Calculated properties

Compound  Symmetry  Method  Band center of the strongest IR absorption [cm^-1]  Intensity of the strongest IR band [km/mol]  Total infrared absorption intensity [km/mol]  max. polar LO freq. [cm^-1]
magnesium thiogallate  No. 15  DFT (r2SCAN)  285  203  2620  444